Computed values

When the reaction Ru(tmm)(CO)3 → Ru(tmm)(CO)2* + CO* (Ru(tmm)(CO)3 = tricarbonyl(trimethylenemethane)ruthenium) at a full inhibitor layer of 1,3-diisopropylimidazol-2-ylidene (bound by IiPr → C9H15N2* + ½ H2; 1.7 per nm²) on clean (100)-oriented TiN surface (simulation cell cross-section 1.78 nm²) is calculated with rev-vdW-DF2//r²SCAN+rVV10 (remark: not checked against measurements; from a constrained structure, not a true saddle; its electronic state is in doubt), the activation energy from the adsorbed state is 1.16 eV. When the reaction C4H11O3Si* + H* → C4H10 + H2O3Si* at a full inhibitor layer of butyltrihydroxysilane (bound by Si(nBu)(OH)3 + OH* → SiC4H11O3* + H2O; 4.2 per nm²) on amorphous HfO2 with 6.7 OH per nm² (1.19 nm² cell) is calculated with r²SCAN+rVV10 (remark: this method missed its lab check on layers' densities and losses; a higher saddle may lie on the way; one patch of a glass that a learned potential made; other bonds change too), the activation barrier is 3.02 eV.